subsurface F interstitial at the Al-terminated Al₃Ti(110) surface, weakest-bound F at 5.7 atoms/nm² (4/cell), most stable site at 2.15–5 Å depth, others still adsorbed
functional: r²SCAN+rVV10 on rescaled rev-vdW-DF2 geometries
remark: the same calculation in rev-vdW-DF2 missed its lab check on pure metals
relative energy vs. surface F: 2.70 eV

subsurface F interstitial at the Si-terminated Mo₃Si(110) surface, weakest-bound F at 10.3 atoms/nm² (7/cell), most stable site at 2.15–4.3 Å depth, others still adsorbed
functional: BEEF-vdW on rescaled rev-vdW-DF2 geometries
remark: the same calculation in rev-vdW-DF2 missed its lab check on pure metals; reference state: metastable, as a structure with another adatom moved lies lower
relative energy vs. surface F: 4.70 eV

Co/Si-terminated CoSi₂(110) with F in a subsurface interstitial position, weakest-bound F at 4.9 atoms/nm² (4/cell), most stable site at 2.15–4.3 Å depth, others still adsorbed
functional: r²SCAN+rVV10 on rescaled rev-vdW-DF2 geometries
remark: the same calculation in rev-vdW-DF2 missed its lab check on pure metals; metastable, as a structure with another adatom moved lies lower
relative energy vs. surface F: 3.40 eV

subsurface F interstitial at the Si-terminated NiSi₂(111) surface, F coverage 9.8 atoms/nm² (5 per cell), most weakly bound atom at its most stable subsurface site within 2.58 Å of the surface, the rest staying adsorbed
functional: RPBE on rescaled rev-vdW-DF2 geometries
remark: the same calculation in rev-vdW-DF2 missed its lab check on pure metals; reference state: metastable, as a structure with another adatom moved lies lower
relative energy vs. surface F: 2.29 eV